At the r2SCAN meta-GGA level, interstitial chlorine (Cl_i) diffusion in zinc-blende GaAs (singly positive) shows a migration energy (Em) for three-dimensional transport of 1.20 eV.
According to HSE06 hybrid DFT, interstitial tantalum (Ta_i) diffusion in ordered ferroelectric Hf0.5Zr0.5O2 (doubly positive, unpaired electrons: 1) has an energy barrier for migration along [0 0 1] of 2.54 eV.
At the r2SCAN meta-GGA level, interstitial palladium (Pd_i) diffusion in zinc-blende GaP (net charge 0) shows a migration energy barrier for 3D percolation of 0.40 eV.
At the RPA+ on r2SCAN's orbitals level, interstitial gallium (Ga_i) diffusion in zinc-blende ZnTe (singly positive) (remark: this method missed its lab check) shows a migration energy barrier for 3D percolation of 1.18 eV.
At the r2SCAN on a learned potential's paths level, interstitial barium (Ba_i) diffusion in trigonal BaGe4O9 [P321, #150] (ion charge: 2, path: the easiest) shows a migration energy barrier of 0.92 eV.
According to HSE06 hybrid DFT, interstitial lithium (Li_i) diffusion in zinc-blende ZnSe (singly positive) (remark: this method missed its lab check) has a migration energy barrier for 3D percolation of 0.48 eV.
At the HSE06 hybrid DFT level, interstitial iron (Fe_i) diffusion in monoclinic ZrO2 (triply positive, unpaired electrons: 3) (remark: If the spin changes on the way, to 5 unpaired electrons, the barrier in r2SCAN could be as low as 2.87 eV; If the spin changes on the way, to 5 unpaired electrons, the barrier in HSE06 could be as low as 2.59 eV; this method missed its lab check) shows a migration energy barrier in the [1 0 1] direction of 2.95 eV.
At the RPA+ on r2SCAN's orbitals level, interstitial ruthenium (Ru_i) diffusion in 4H-SiC (doubly positive) (remark: this method missed its lab check) shows an energy barrier for diffusion within the (0 0 1) plane of 3.38 eV.
At the HSE06 hybrid DFT level, vacancy-mediated fluorine diffusion on the oxygen sublattice in rutile GeO2 (triply positive) (remark: The guest and the vacancy have formal charges of one sign, so they may repel, and be kept together only by the definition) shows an energy barrier for migration along [0 0 1] of 1.71 eV and a highest transition-state energy among solute hops of 1.63 eV.
According to HSE06 hybrid DFT, Zr migration by the interstitial mechanism in La2O3 [P-3m1] (hexagonal, charge +2, unpaired electrons: 2) has a migration energy barrier Em parallel to the (0 0 1) plane of 1.88 eV.
At the CCSD(T) embedded in RPA+ level, interstitial oxygen (O_i) diffusion in zinc-blende InP (net charge 0) (remark: The region's orbitals weren't clearly set apart from the rest in both structures, so the two regions may not be alike) shows a migration energy barrier for 3D percolation of 2.31 eV.
According to r2SCAN on a learned potential's paths, oxygen vacancy diffusion in rhombohedral MgHfO3 [R3c, #161] (ion charge: -2, path: the easiest) has a migration energy barrier of 0.88 eV.
At the r2SCAN meta-GGA level, interstitial sodium (Na_i) diffusion in rhombohedral YOF (singly positive) shows a migration energy barrier Em parallel to the (0 0 1) plane of 3.35 eV and a three-dimensional diffusion barrier (upper limit) of 3.49 eV.
At the r2SCAN+rVV10 on a learned potential's paths level, sulfur vacancy diffusion in CdI2-type HfS2 (ion charge: -2, path: the easiest) shows a migration energy barrier of 1.74 eV.
According to HSE06 hybrid DFT, interstitial lanthanum (La_i) diffusion in wurtzite AlN (triply positive) (remark: In r2SCAN a form with the displaced host atom further from the guest, or the host further rearranged, lies up to 1.0 eV below the lowest compact form) has a migration energy barrier Em parallel to the (0 0 1) plane of 1.62 eV.
According to r2SCAN meta-GGA, interstitial oxygen (O_i) diffusion in hexagonal BN (net charge 0) (remark: this method missed its lab check) has an energy barrier for diffusion within the (0 0 1) plane of 0.59 eV.
At the HSE06 hybrid DFT level, interstitial tungsten (W_i) diffusion in wurtzite GaN (doubly positive, unpaired electrons: 2) shows a migration energy barrier Em parallel to the (0 0 1) plane of 1.16 eV.
According to r2SCAN meta-GGA, interstitial hydrogen (H_i) diffusion in zinc-blende CdTe (singly positive) has a migration energy (Em) for three-dimensional transport of 0.55 eV.
According to HSE06 hybrid DFT, interstitial lithium (Li_i) diffusion in polar orthorhombic HfO2 (singly positive) (remark: this method missed its lab check) has a migration energy barrier in the [0 0 1] direction of 1.17 eV.
At the HSE06 hybrid DFT level, V migration by the interstitial mechanism in HfSiO4 [I41/amd] (zircon-type, charge +2, unpaired electrons: 3) shows an energy barrier for migration along [0 0 1] of 1.06 eV.
At the CCSD(T) embedded in RPA+ level, vacancy-mediated tin diffusion on the silicon sublattice in diamond-cubic Si (net charge 0) (remark: In r2SCAN, at the lowest form, the triplet lies only +0.04 eV from the closed shell before it relaxes, and it has a path only in the smaller cell; The program warned of gap_may_close; The program warned of embedding_orbital_count_uncertain and gap_may_close; this method missed its lab check) shows a migration energy barrier for 3D percolation of 1.51 eV.
According to HSE06 hybrid DFT, interstitial carbon (C_i) diffusion in fluorite-type CaF2 (doubly negative, unpaired electrons: 2) (remark: In r2SCAN a form with the displaced host atom further from the guest, or the host further rearranged, lies up to 0.3 eV below the lowest compact form) has a migration energy barrier Em parallel to the (1 1 1) plane of 0.61 eV.
At the HSE06 hybrid DFT level, interstitial chlorine (Cl_i) diffusion in rutile TiO2 (singly positive) (remark: r2SCAN's value in the smaller cell, where this and the later corrections are taken, differs from the larger cell's by 0.20 eV; this method missed its lab check) shows a migration energy barrier in the [0 0 1] direction of 0.90 eV.
At the RPA+ on r2SCAN's orbitals level, interstitial aluminum (Al_i) diffusion in wurtzite ZnO (triply positive) (remark: In r2SCAN a form with the displaced host atom further from the guest, or the host further rearranged, lies up to 0.3 eV below the lowest compact form; this method missed its lab check) shows an energy barrier for diffusion within the (0 0 1) plane of 1.70 eV.
At the r2SCAN on a learned potential's paths level, zinc vacancy diffusion in ZnAl2O4 spinel [Fd-3m, #227] (ion charge: 2, path: the easiest) shows a migration energy barrier of 0.74 eV.
According to r2SCAN meta-GGA, N migration by the interstitial mechanism in MoS2 (bulk 2H, charge -1) (remark: this method missed its lab check) has an energy barrier for diffusion within the (0 0 1) plane of 2.30 eV.
At the r2SCAN meta-GGA level, interstitial oxygen (O_i) diffusion in ordered zinc-blende In0.5Ga0.5As (net charge 0) shows an energy barrier for diffusion within the (0 0 1) plane of 1.51 eV.
At the HSE06 hybrid DFT level, interstitial iron (Fe_i) diffusion in ordered crystalline InGaZnO4 (triply positive, unpaired electrons: 5) shows an energy barrier for migration along [0 1 0] of 1.16 eV.
At the r2SCAN meta-GGA level, interstitial iron (Fe_i) diffusion in orthorhombic Si2N2O (net charge 0, unpaired electrons: 2) shows an energy barrier for migration along [0 0 1] of 0.48 eV and an upper bound on the migration barrier in the (1 0 0) plane of 2.27 eV.
According to RPA+ on HSE06's orbitals, interstitial potassium (K_i) diffusion in diamond-cubic Ge (singly positive) (remark: The program warned of gap_may_close) has a migration energy barrier for 3D percolation of 1.40 eV.
At the HSE06 hybrid DFT level, interstitial tantalum (Ta_i) diffusion in bulk 2H-WS2 (net charge 0, unpaired electrons: 5) (remark: If the spin changes on the way, to 1 unpaired electrons, the barrier in r2SCAN could be as low as 1.19 eV; If the spin changes on the way, to 1 unpaired electrons, the barrier in HSE06 could be as low as 1.63 eV; If the spin changes on the way, to 3 unpaired electrons, the barrier in r2SCAN could be as low as 1.25 eV; If the spin changes on the way, to 3 unpaired electrons, the barrier in HSE06 could be as low as 1.65 eV) shows a migration energy barrier Em parallel to the (0 0 1) plane of 2.25 eV.
At the r2SCAN on a learned potential's paths level, yttrium vacancy diffusion in rhombohedral Y6WO12 [R-3, #148] (ion charge: 3, path: the easiest) shows a migration energy barrier of 2.63 eV.